Calculated properties

Sr6Cu2AuBi3 [Immm] / r²SCAN / volume 31.4 Å³ per atom
trigonal Mg2CdZn3Te6 [P3m1, No. 156] / r²SCAN / volume 31.3 Å³ per atom
hexagonal Sr2NiCuSb2 [P-6m2, No. 187], +2.4% equibiaxial strain in (0001) / r²SCAN / volume 26.5 Å³ per atom
tetragonal SrCaO2 [P4/mmm, No. 123], at a pressure of 8 GPa / GGA-PBEsol / volume 14.4 Å³ per atom
rhombohedral Ga3AlO6 [R-3, No. 148] / r²SCAN / volume 9.6 Å³ per atom
tetragonal CuGeP2 [I-42d, No. 122], +2% equibiaxial strain in (001) / PET-OMat-S (machine-learned potential) / volume 19.3 Å³ per atom
BaSrSe2O6 [R-3] / HSE / volume 18.1 Å³ per atom
rhombohedral In4GaP3Sb2 [R3m, No. 160], +1.6% equibiaxial strain in (11-20) / r2SCANh+SOC / volume 28.6 Å³ per atom